{"formula": "GaAs/Al0.0625Ga0.9375As0.6875P0.3125 heterostructure, strained to GaAs (001)", "xc": "HSE06 + spin-orbit coupling", "conduction band offset ΔEc (positive if lower in GaAs) [eV]": 0.190, "valence band offset ΔEv (positive if lower in Al0.0625Ga0.9375As0.6875P0.3125) [eV]": 0.122, "theoretical energy gap of GaAs [eV]": 1.304, "theoretical energy gap of Al0.0625Ga0.9375As0.6875P0.3125 [eV]": 1.616}
{"formula": "InAlAs (43.75% In)/In0.5625Al0.4375As0.5625P0.4375 heterostructure, strained to InP (110)", "xc": "HSE06 + spin-orbit coupling", "conduction band offset ΔEc (positive if lower in In0.4375Al0.5625As) [eV]": -0.029, "valence band offset ΔEv (positive if lower in In0.5625Al0.4375As0.5625P0.4375) [eV]": 0.079, "theoretical energy gap of In0.4375Al0.5625As [eV]": 1.497, "theoretical energy gap of In0.5625Al0.4375As0.5625P0.4375 [eV]": 1.548}
{"formula": "Ba0.5Sr0.5Hf0.25Ge0.75O3/K0.5Ag0.5TaO3 on GdScO3(001)", "xc": "a dielectric-dependent hybrid + spin-orbit coupling", "remark": "this method failed a lab check: barrier for electrons", "conduction band offset ΔEc (positive if lower in Ba0.5Sr0.5Hf0.25Ge0.75O3) [eV]": -0.407}
{"formula": "GaAsSb (93.75% Sb)/InAs heterostructure, strained to GaSb (110)", "xc": "HSE06 + spin-orbit coupling", "conduction band offset ΔEc (positive if lower in GaAs0.0625Sb0.9375) [eV]": -0.804, "valence band offset ΔEv (positive if lower in InAs) [eV]": 0.576, "theoretical energy gap of GaAs0.0625Sb0.9375 [eV]": 0.481, "theoretical energy gap of InAs [eV]": 0.253}
{"formula": "Zn0.3125Mg0.6875S0.6875Se0.3125/Zn0.8125Mg0.1875Se on GaAs(001)", "xc": "HSE06 + spin-orbit coupling", "conduction band offset ΔEc (positive if lower in Zn0.3125Mg0.6875S0.6875Se0.3125) [eV]": -0.292, "valence band offset ΔEv (positive if lower in Zn0.8125Mg0.1875Se) [eV]": -0.799, "theoretical energy gap of Zn0.3125Mg0.6875S0.6875Se0.3125 [eV]": 3.581, "theoretical energy gap of Zn0.8125Mg0.1875Se [eV]": 2.490}
{"formula": "GaAs/Ge heterostructure, strained to Ge (110)", "xc": "HSE06 + spin-orbit coupling", "remark": "this method failed a lab check: barrier for electrons", "conduction band offset ΔEc (positive if lower in GaAs) [eV]": -0.008, "measured": "the interface of GaAs with Ge: conduction band offset 0.15 eV (in size, single crystal, approximate, non-degenerate Ge on non-degenerate GaAs, from heterojunction electrical characteristics)"}
{"formula": "MgS0.1875Se0.8125/CdSe0.625Te0.375 on ZnTe(001)", "xc": "HSE06 + spin-orbit coupling", "conduction band offset ΔEc (positive if lower in MgS0.1875Se0.8125) [eV]": -1.070, "valence band offset ΔEv (positive if lower in CdSe0.625Te0.375) [eV]": -1.268, "theoretical energy gap of MgS0.1875Se0.8125 [eV]": 3.405, "theoretical energy gap of CdSe0.625Te0.375 [eV]": 1.067}
{"formula": "LaGaO3/CaHfO3 heterostructure, strained to CaSnO3 (001)", "xc": "a dielectric-dependent hybrid + spin-orbit coupling", "remark": "this method failed a lab check: barrier for electrons", "conduction band offset ΔEc (positive if lower in LaGaO3) [eV]": 0.775}